First-principles data

- elementary step Al(CH3)2(Cp)* -> Al(CH3)2* + (Cp)* on the Al/Ir-terminated IrAl(110) slab: RPBE//rev-vdW-DF2 (remark: an adsorbate's ring lies on the surface, and has nearly left its metal) activation barrier from the adsorbed reactant 0.46 eV
- silicon dangling bond with two Si neighbors and one O neighbor, near the interface between Si(001) and HfSiO4, 0.6 Å into the Si from interface 2, the lower (001) face of Si against HfSiO4, total charge 0, reaction: Si-H + H′2 → Si-H′ + HH′: HSE06 + transition-state theory with a kT/h prefactor (remark: one path at one site in one model; this method missed its lab check) log10 of the zero-point-corrected forward rate per second (at 125 °C) -12.0, log10 of the zero-point-corrected forward rate per second (at 400 °C) -1.6, log10 of the zero-point-corrected reverse rate per second (at 125 °C) -12.7, log10 of the zero-point-corrected reverse rate per second (at 400 °C) -2.0
- bare rutile TiO2(110), ligand transfer O* + Hhfac → O-H* + hfac*, which hands hfac to a top Ti atom (originally bonded to 5 O), 1.15 nm² cell: transition-state theory on ωB97M-V//r²SCAN+rVV10 (remark: not checked against measurements; sensitive to the slab's thickness) log10 of the rate constant of crossing the barrier in s⁻¹ (from the adsorbed state, 150 °C) 9.7, log10 of the rate constant of crossing the barrier in s⁻¹ (from the adsorbed state, 250 °C) 10.3, log10 of the rate constant of crossing the barrier in s⁻¹ (from the adsorbed state, 350 °C) 10.8
- Si3H8* → SiH3SiH2SiH2* + H* on the Si-terminated NbSi2(10-12) surface with 7.8 CH3O/nm² preadsorbed, A = 1.53 nm²: harmonic transition-state theory on RPBE//rev-vdW-DF2 (remark: the surface itself rearranges; the layer rearranges into a higher form than its reference, and a lower one may exist; the barrier may be too high, as the path starts above the reactants' lowest state) log10 of the backward rate constant in s⁻¹ (300 °C, per site at unit coverages) 3.2